DFT results

Mg4ZnSb (R-3m) by PBEsol (remark: doubtful) -> N(E) within ~0.2 eV of EF 0.251 states/eV per atom
NbSiO4 (Cmmm) by r2SCAN -> N(E) within ~0.2 eV of EF 0.189 states/eV per atom